Simulation summary

formula	space group	case	method	mean atomic volume [A^3/atom]
orthorhombic Y₃Ir	Cmcm	8 GPa	PET-MAD-S 1.6 (machine-learned potential)	24.0
Mo4Ir2PtAg	Pmm2	+1.5% biaxial strain in the (001) plane	r2SCAN	15.4